BaYLiTe3 (Cmcm) by DFT (PBEsol) (remark: without LO-TO splitting) → top zone-centre optical mode 349 cm-1
La<sub>2</sub>Ir<sub>4</sub>GeSi<sub>3</sub> (P-4m2, No. 115), -2.4% biaxial strain in the (001) plane by N12 → calculated electronic band gap 0.00 eV